a-InGaZnO4 obtained at a quenching rate of 270 K ps⁻¹, O atom (bonded to 2 In and 1 Zn; 3.16 Å from the defect) at interstitial H (charge -1; as H on metal; nearest metals Zn at 1.7 Å, In at 1.9 Å, Ga at 2.9 Å, In at 3.1 Å and Ga at 3.5 Å) by LAK on r2SCAN geometries (remark: such values missed their lab check; a learned potential made the glass; usually not the lowest form at this charge; includes a lasting rearrangement of the glass) => NQCC C_Q for ¹⁷O 3.87 MHz